Simulation summary

formula	system	method	result
transition state for the gas-phase ligand-exchange reaction SiH₂I₂ + TiCl₄ → SiHClI₂ + TiHCl₃	on the singlet surface	ωB97X-D3(BJ)	unsigned imaginary frequency νi 60 1/cm; silicon–titanium interatomic distance for the additional bond joining the reactants 3.05 angstrom; MBO(Si–Ti) for the additional bond between reactants 1 and 2 0.21; Hirshfeld partial charge summed over the first reactant's atoms -0.05 e
activated complex in the gas-phase protolytic reaction between GeCl₃I and HI that yields GeCl₂I₂ and HCl	on the singlet surface	ωB97X-D3(BJ)	unsigned imaginary frequency νi 538 1/cm; Hirshfeld partial charge summed over the first reactant's atoms 0.03 e